DFT results

According to HSE06, Cu4Cd2Ge2SeSTe6 (Cm) has an energy of mixing from Cu2CdGeSeTe3 and Cu2CdGeSTe3 in the Cm structure of 1.116 meV/atom.